Calculated properties

Compound & Case & Functional & Remark & Result \\
\hline
amorphous indium zinc oxide with an atomic In:Zn ratio of 1:2 & Zn atom (bonded to 4 O; 3.73 Å from the defect) at an O vacancy (charge +2; the missing O was bonded to 2 In and 2 Zn; nearest metals Zn at 2.2 Å, In at 2.5 Å, Zn at 2.6 Å, In at 2.6 Å and Zn at 3.3 Å) & r2SCAN meta-GGA & such values missed their lab check; a learned potential made the glass & ⁶⁷Zn NMR quadrupolar coupling parameter C_Q 12.2 MHz; electric field gradient asymmetry parameter 0.27 \\
amorphous 1:3:6 indium-gallium-zinc oxide & Zn atom (bonded to 5 O; 3.70 Å from the defect) at an O vacancy (charge +2; the missing O was bonded to 1 Ga and 2 Zn; nearest metals Zn at 2.3 Å, Zn at 2.4 Å, Ga at 2.5 Å, Zn at 2.9 Å and Ga at 3.0 Å) & HSE06 on r2SCAN geometries & such values missed their lab check; a learned potential made the glass & ⁶⁷Zn NMR quadrupolar coupling parameter C_Q 14.2 MHz \\
amorphous gallium zinc oxide with an atomic Ga:Zn ratio of 1:5 & Zn atom (bonded to 4 O; 2.54 Å from the defect) at interstitial H (charge -1; as a hydroxyl; nearest metals Zn at 2.5 Å, Zn at 2.5 Å, Zn at 3.3 Å, Zn at 3.4 Å and Zn at 3.6 Å) & LAK on r2SCAN geometries & such values missed their lab check; a learned potential made the glass; it may ionize in a larger cell; metals trap two of the electrons, and in HSE06 such forms are almost never as stable as charge +1 & ⁶⁷Zn NMR quadrupolar coupling parameter C_Q 12.8 MHz \\